crystal & space group & method & result & experiment \\
\hline
Rb₆MgO₄ & P6₃mc, no. 186 & DFT-HSE06 & calculated least direct gap 2.63 eV; calculated band gap with spin-orbit coupling 2.63 eV & - \\
Am(BF₄)₃ & P6₃/m, no. 176 & DFT-HSE06 & calculated least direct gap 3.76 eV & - \\
Ca₃YbN₂I₂ & P3m1, no. 156 & DFT-HSE06 & calculated least direct gap 1.80 eV; calculated band gap with spin-orbit coupling 1.20 eV; calculated least direct gap with spin-orbit coupling 1.24 eV & - \\
KAg₂PtF₈ & P-1, no. 2 & DFT-HSE06 & calculated least direct gap 1.36 eV; calculated band gap with spin-orbit coupling 1.31 eV & - \\
RbMg₂Cd₂Sb₃ & P-4m2, no. 115 & r2SCAN+rVV10 & calculated least direct gap 0.83 eV; calculated band gap with spin-orbit coupling 0.63 eV & - \\
Cs2AcNpSe4 & P2/m & r2SCAN+rVV10 & calculated least direct gap 0.88 eV; calculated band gap with spin-orbit coupling 0.73 eV & - \\
Ta(NH₃)₃F₅ & P2₁/c, no. 14 & DFT-HSE06 & calculated least direct gap 6.77 eV; calculated band gap with spin-orbit coupling 6.70 eV; calculated least direct gap with spin-orbit coupling 6.74 eV & - \\
TlMo₂O₂Cl₇ & Pmmn, no. 59 & DFT-HSE06 & calculated least direct gap 2.48 eV & - \\
NbMnIrAl & F-43m, no. 216 & DFT-HSE06 & calculated least direct gap 0.93 eV; calculated band gap with spin-orbit coupling 0.67 eV; calculated least direct gap with spin-orbit coupling 0.90 eV & - \\
RbLaSeS & R3m, no. 160 & DFT-HSE06 & calculated least direct gap 3.50 eV; calculated band gap with spin-orbit coupling 3.04 eV; calculated least direct gap with spin-orbit coupling 3.40 eV & - \\
CsYMgSe₃ & Cmcm, no. 63 & r2SCAN+rVV10 & calculated least direct gap 2.89 eV & - \\
Fe2PSe3 & Pm & DFT-HSE06 & calculated least direct gap 0.54 eV & - \\
Ca₃Ni₃(AsO₄)₄ & P2₁/c, no. 14 & r2SCAN+U & calculated least direct gap 2.64 eV & - \\
Rb2AsCl5 & I4mm & DFT-HSE06 & calculated least direct gap 4.35 eV; calculated band gap with spin-orbit coupling 4.09 eV & - \\
Al₂GeO₄(OH)₂ & C2/c, no. 15 & GW (G0W0@r2SCAN) & calculated least direct gap 7.82 eV; quasiparticle weight at valence top 0.80; quasiparticle weight at conduction bottom 0.85; calculated band gap with spin-orbit coupling 7.82 eV; calculated least direct gap with spin-orbit coupling 7.82 eV & - \\
HgMnBr4 & R-3m & DFT-HSE06 & calculated least direct gap 3.08 eV; calculated band gap with spin-orbit coupling 2.96 eV & - \\
ZrRuIrAl & F-43m, no. 216 & DFT-HSE06 & calculated least direct gap 0.74 eV; calculated band gap with spin-orbit coupling 0.60 eV; calculated least direct gap with spin-orbit coupling 0.66 eV & - \\
RbCd3Br7 & C2/m & DFT-HSE06 & calculated least direct gap 3.10 eV; calculated band gap with spin-orbit coupling 3.05 eV & - \\
stannite Cu₂MnSnS₄ & I-42m, no. 121 & DFT-HSE06 & calculated least direct gap 1.34 eV; calculated band gap with spin-orbit coupling 1.33 eV & band gap 1.59 eV (stannite, direct) \\
KNa₂AgBr₄ & Cmcm, no. 63 & DFT-HSE06 & calculated least direct gap 4.15 eV; calculated band gap with spin-orbit coupling 4.08 eV & - \\
C12H21BrO3 & P-1 & DFT-HSE06 & calculated least direct gap 5.98 eV; calculated band gap with spin-orbit coupling 5.91 eV & - \\
La₃AuGeS₇ & P6₃, no. 173 & DFT-HSE06 & calculated least direct gap 2.76 eV; calculated band gap with spin-orbit coupling 2.62 eV; calculated least direct gap with spin-orbit coupling 2.63 eV & - \\
C₁₃H₁₃N₃O₆ & P-1, no. 2 & DFT-HSE06 & calculated least direct gap 3.95 eV; calculated band gap with spin-orbit coupling 3.88 eV & - \\
Cs₂KCa₂Cl₇ & I4/mmm, no. 139 & DFT-HSE06 & calculated least direct gap 6.60 eV; calculated band gap with spin-orbit coupling 6.39 eV & - \\
Ba2PaNpO6 & Fm-3m & DFT-HSE06 & calculated least direct gap 0.77 eV & - \\
RbTlCdO₂ & C2/m, no. 12 & DFT-HSE06 & calculated least direct gap 2.33 eV; calculated band gap with spin-orbit coupling 2.07 eV; calculated least direct gap with spin-orbit coupling 2.31 eV & - \\
CsCoO₂ & Cmce, no. 64 & DFT-HSE06 & calculated least direct gap 3.05 eV & - \\
FeCr(PO₄)₂ & R3, no. 146 & DFT-HSE06 & calculated least direct gap 3.60 eV & - \\
CsRbAgP & Ama2 & DFT-HSE06 & calculated least direct gap 1.73 eV; calculated band gap with spin-orbit coupling 1.73 eV & - \\
C₂₆H₂₂N₄O₄ & P-1, no. 2 & DFT-HSE06 & calculated least direct gap 3.05 eV; calculated band gap with spin-orbit coupling 2.90 eV & - \\
VO(OH)₂ & C2/c, no. 15 & DFT-HSE06 & calculated least direct gap 3.30 eV & - \\
Tl₃BiF₆ & C2/m, no. 12 & DFT-HSE06 & calculated least direct gap 4.50 eV; calculated band gap with spin-orbit coupling 3.58 eV; calculated least direct gap with spin-orbit coupling 4.05 eV & - \\